## diffusion of the pair of substitutional Si and a vacancy on Al sites along the Σ5 (310)[001] symmetric tilt grain boundary in L12 Al3Sc
PBEsol results
remark: not checked against measurements
ΔE_seg (reference: same defect in bulk Al3Sc, negative = segregation favored): -1.51 eV